1. PtNiCu2 (space group I-4m2): r²SCAN+rVV10 (remark: doubtful) mean Fermi velocity 2.039 10⁵ m/s
2. ZrFeIrIn (space group F-43m): hybrid DFT (HSE06) formation energy -0.3 eV per atom